Calculated properties

Formula; Symmetry; System; Theory; Remark; Result
C; Fd-3m; Sn on C's site at the Lomer edge dislocation, Burgers vector 1/2⟨110⟩, line along ⟨110⟩, glide plane (001), core structure: 5/7 ring, one defect per 10.1 Å of line; dielectric-dependent r2SCAN hybrid on r2SCAN geometries; "the same calculation in r2SCAN missed its lab check in Si; the crystal between the cell's cores is strongly sheared"; defect–dislocation binding energy for q = 0, positive for attraction 8.93 eV
gas-phase insertion Pt(MeCp)(CH3)3 + SiF2 → Pt(SiF2CH3)(MeCp)(CH3)2; -; -; r2SCAN-D4//ωB97X-D3(BJ); the same calculation in ωB97M-V missed its lab check on transition metals' reaction enthalpies; enthalpy change from reactants to products at 298 K -304.3 kJ mol⁻¹